DFT results

r2SCAN+rVV10 with HSE06 band edges run on Hf(10-10) [P63/mmc] on top of GaN(10-10) [P63mc] (remark: this method failed a lab check: a barrier's change between two metals on one substrate) finished: Schottky barrier Φ_n = 1.08 eV, Schottky barrier Φ_p = 2.12 eV
r2SCAN+rVV10 run on Pm-3m NdZn(111) on Fm-3m Co(111) finished: interfacial work of separation = 3.28 J/m^2, smallest cross-interface atomic separation = 2.48 angstrom, contact potential difference (CPD) = -1.22 eV
r2SCAN+rVV10 with HSE06 band edges run on Rb2CaH4(001) [I4/mmm]/InP(110) [F-43m] interface finished: E_v(Rb2CaH4) - E_v(InP) = -0.679 eV, E_c(Rb2CaH4) - E_c(InP) = 2.37 eV
r2SCAN+rVV10 run on CaTe(100) [Fm-3m]/MoS2(0001) [P63/mmc] finished: interfacial work of separation = 0.316 J/m^2, smallest cross-interface atomic separation = 3.44 angstrom, interface dipole Δ = -0.197 eV
r2SCAN+rVV10 run on Bi2O2Se(112) [I4/mmm]/TlInSe2(110) [I4/mcm] finished: interfacial work of separation = 0.479 J/m^2, smallest cross-interface atomic separation = 2.90 angstrom, interface dipole Δ = -0.233 eV
r2SCAN+rVV10 run on ScAlN2(010) [Pmc21] [wurtzite (10-10)]/SnO2(100) [P42/mnm] finished: interfacial work of separation = 3.27 J/m^2, smallest cross-interface atomic separation = 2.18 angstrom, interface dipole Δ = -3.08 eV
r2SCAN+rVV10 run on RbPrSe2(10-11) [R-3m]/Ag2BaS2(10-11) [P-3m1], fit 2 finished: interfacial work of separation = 0.602 J/m^2, smallest cross-interface atomic separation = 3.10 angstrom, interface dipole Δ = -0.115 eV
r2SCAN+rVV10 run on Co2FeAl(110) [Fm-3m]/Pb(110) [Fm-3m], fit 2 finished: interfacial work of separation = 1.71 J/m^2, smallest cross-interface atomic separation = 2.51 angstrom, contact potential difference (CPD) = 0.965 eV
r2SCAN+rVV10 run on P63/mmc Tb(0001) on Pm-3n W(111) finished: interfacial work of separation = 4.17 J/m^2, smallest cross-interface atomic separation = 2.96 angstrom, contact potential difference (CPD) = -1.10 eV
r2SCAN+rVV10 with HSE06 band edges run on SiC(110) [F-43m]/Ca4As2O(001) [I4/mmm] interface, fit 2 finished: E_v(SiC) - E_v(Ca4As2O) = -1.27 eV, E_c(SiC) - E_c(Ca4As2O) = -0.907 eV
r2SCAN+rVV10 run on SrV2O6(100) [Pnma]/ZrO2(101) [P42/nmc] finished: interfacial work of separation = 0.357 J/m^2, smallest cross-interface atomic separation = 2.26 angstrom, interface dipole Δ = -0.777 eV
r2SCAN+rVV10 run on Tl(0001) [P63/mmc]/Cu(111) [Fm-3m], fit 2 finished: interfacial work of separation = 1.76 J/m^2, smallest cross-interface atomic separation = 2.61 angstrom, contact potential difference (CPD) = -1.26 eV
DFT (r2SCAN) run on Ba3 Cl2 In2 O5 (space group I4/mmm) finished: modulus of elasticity in shear = 36 GPa, tensile modulus = 93 GPa
r2SCAN+rVV10 with HSE06 band edges run on NaCl(100) [Fm-3m]/Bi2O3(10-1) [P21/c] interface finished: E_v(NaCl) - E_v(Bi2O3) = -2.21 eV, E_c(NaCl) - E_c(Bi2O3) = 1.42 eV
r2SCAN+rVV10 with HSE06 band edges run on P63mc CdS(0001)A on P-3m1 BaMg2Sb2(0001) finished: E_v(CdS) - E_v(BaMg2Sb2) = -1.31 eV, E_c(CdS) - E_c(BaMg2Sb2) = -0.281 eV
hybrid DFT (HSE06) run on Al1 C1 O1 Sc1 (space group P63mc) finished: calculated minimum direct band gap = 3.45 eV
r2SCAN+rVV10 run on P4132 Mo3Al2C(110) on P-4m2 AlInP2(100) [zincblende (110)] (remark: this method failed a lab check: work of separation) finished: interfacial work of separation = 2.15 J/m^2
r2SCAN+rVV10 run on Ag2SO4(011) [Fddd]/GaAs(110) [F-43m] finished: interfacial work of separation = 1.13 J/m^2, smallest cross-interface atomic separation = 1.97 angstrom, interface dipole Δ = -0.521 eV
r2SCAN+rVV10 with HSE06 band edges run on BiO2(111) [C2/c]/MgAl2Se4(0001) [R-3m] interface finished: E_v(BiO2) - E_v(MgAl2Se4) = -1.52 eV, E_c(BiO2) - E_c(MgAl2Se4) = -1.17 eV
r2SCAN+rVV10 run on P-3m1 Ta2C(01-11) on P4/mmm TiAlN2(110) [rock salt (100)] finished: interfacial work of separation = 2.65 J/m^2, smallest cross-interface atomic separation = 2.18 angstrom, contact potential difference (CPD) = 2.02 eV
r2SCAN+rVV10 run on VNi3(001) [I4/mmm]/LaCuO3(01-12) [R-3c] finished: interfacial work of separation = 6.31 J/m^2, smallest cross-interface atomic separation = 1.71 angstrom, contact potential difference (CPD) = -1.55 eV
r2SCAN+rVV10 with HSE06 band edges run on Ag(111) [Fm-3m] on top of BaTe(100) [Fm-3m] (remark: this method failed a lab check: a barrier's change between two metals on one substrate) finished: Schottky barrier Φ_n = 0.478 eV, Schottky barrier Φ_p = 1.57 eV
r2SCAN+rVV10 run on stack of two PdS2 monolayers (remark: this method failed a lab check: work of separation) finished: work of adhesion = 0.407 J/m^2
r2SCAN+rVV10 run on SrMg(100) [Pm-3m]/Ba3In2O6(001) [I4/mmm] finished: smallest cross-interface atomic separation = 1.92 angstrom, interface dipole Δ = 0.896 eV